First-principles data

Crystal & Case & Theory & Remark & Ni-N bond length in the transition state (breaking bond) [Å] & net charge on the adsorbate at the saddle point (Bader partitioning) [e] & ZPE correction to the forward barrier [eV] \\
\hline
reaction Ni(dmap)* → Ni* + dmap* on Al/Ni-terminated NiAl(110) precovered with 5.3 Al(CH3) per nm² & 0.94 nm² cell, dmap: 1-dimethylamino-2-propoxide & rev-vdW-DF2 & the saddle has no imaginary mode on a rigid slab; a lower path may have been missed; DFT didn't follow the whole path & 2.06 & -1.56 & -0.02 \\